Calculated properties

GGA-PBEsol predicts that Cs2MgBr2Cl2 (I4/mmm) has a mean electron mass of 0.38 electron masses.

HSEsol predicts that Tl2MgSiTe4 (I-42m, #121) has a mean electron mass of 0.37 electron masses.

HSE06 hybrid DFT gives IrGeP (Pmn21) a mean electron mass of 0.65 electron masses.

r2SCAN meta-GGA gives Bi2FeF8 (C2/m, #12) a mean electron mass of 1.33 electron masses.

DFT-LDA gives PbGe2Br6 (C2/m, #12) a mean electron mass of 0.37 electron masses.

r2SCAN+rVV10 gives a sheet of NiV2F12 (P-1) (1 layer) (remark: doubtful) a mean electron mass of 7.13 electron masses.

DFT-LDA predicts that SrSiAs2 (I-42d, #122) has a mean electron mass of 0.37 electron masses.

TM predicts that Zr2HfS2Se4 (Cm, #8) (remark: doubtful) has a mean electron mass of 0.56 electron masses.

GGA-PBEsol gives a 2D sheet of In2SeS a mean electron mass of 0.21 electron masses.

EV93 gives YLaO4 (Cm, #8) (remark: doubtful) a mean electron mass of 1.93 electron masses.

GGA-PBEsol gives CrLiRb2I6 (P-3m1, #164) (remark: doubtful) a mean electron mass of 0.96 electron masses.

r2SCAN meta-GGA gives HgCdAgBSe4 (I-4, #82) a mean electron mass of 0.06 electron masses.

r2SCAN meta-GGA gives SnGeSi2O8 (P1, #1) a mean electron mass of 0.67 electron masses.

r2SCAN+D4+SOC predicts that a 2D sheet of AlAsSiS (P3m1, #156) (1L) has a mean electron mass of 0.68 electron masses.

DFT-LDA gives Pb2SrO2Cl2 (C2/m, #12) a mean electron mass of 0.55 electron masses.

rVV10 predicts that a 2D sheet of GaInSe3 (P21/m, #11) (4 ML) has a mean electron mass of 0.25 electron masses.

rev-vdW-DF2 predicts that a 2D sheet of 2H-tungsten ditelluride (P63/mmc, #194) (4 ML) has a mean electron mass of 0.44 electron masses.

DFT-LDA gives Li2RbKTe2 (P4mm, #99) a mean electron mass of 0.23 electron masses.

r2SCAN meta-GGA predicts that InHg2CsSe4 (I222, #23) has a mean electron mass of 0.30 electron masses.

HSE06 hybrid DFT predicts that Zn2HgCdSe4 (Pm, #6) has a mean electron mass of 0.10 electron masses.

r2SCAN+D3(BJ) gives Ag2TeCl6 (R-3, #148) a mean electron mass of 1.32 electron masses.

r2SCAN meta-GGA predicts that Al4PAsSb2 (Amm2) has a mean electron mass of 0.22 electron masses.

rVV10 predicts that a 2D sheet of ZnSnTe2 (P63mc, #186) (2 ML) has a mean electron mass of 0.34 electron masses.

HISS+SOC gives a 2D sheet of rhombohedral arsenic telluride (3 ML) a mean electron mass of 0.10 electron masses.